Computed values

| Compound | Symmetry | Case | Method | Calculated band gap [eV] | experiment |
|---|---|---|---|---|---|
| GeFe₂O₄ | Fd-3m | FM spin arrangement | DFT (r2SCAN) | 0.0 | GeFe2O4 (spinel, Fd-3m): optical gap 2.3 eV (single crystal, approximate, optical absorption edge) |
| ruthenium | - | (10-10)-plane biaxial strain: +3%, cell clamped out of plane | DFT-PBEsol | 0.0 | unstrained Ru (hexagonal, P63/mmc): band gap 0 eV (a metal, no gap) |
| cubic double perovskite Sr₂CdWO₆ | - | at p = 2 GPa | DFT-PBEsol | 3.0 | - |
| Ta₃SbO₁₀ | Pm | +1.6% [100] uniaxial strain | HSE06@PBE | 3.6 | - |
| ScAlGeO | R-3m | - | hybrid DFT (HSE06) | 0.0 | - |
| sodium sulfide | P6₃/mmc | - | GW (G0W0 from LDA) | 3.1 | - |
| Hf2MoN3 | P-3m1 | +2.4% biaxial strain in the (0001) plane, other dimensions held | LAK | 0.0 | - |
| tungsten tetraboride | Immm | - | DFT-PBEsol | 0.0 | - |
| Zr2Rh4AlBi | R-3m | - | rVV10 | 0.0 | - |
| BaSrHf₂O₆ | P4/mmm | -1% [010] uniaxial strain | PBE+D3(BJ)-ATM | 3.7 | - |
| HgZnSe2 | P3m1 | - | hybrid DFT (HSE06) | 0.6 | - |
| CsBSe3 | P21/c | - | HSE06@PBE | 2.6 | - |
| FeTe2 | P63/mmc | - | DFT-PBE | 0.0 | FeTe2 (Pnnm): band gap 0.92 eV (thermal gap) |
| Cd₂Mg₆S₅Se₃ | P3m1 | +1.5% (0001) biaxial strain | PBE0@PBE | 3.0 | - |
| rock salt calcium sulfide | - | - | PBE+SOC | 2.4 | band gap 4.4 eV |
| Pb₆SSe₂Te₃ | C2 | - | HSE06@PBE | 0.9 | - |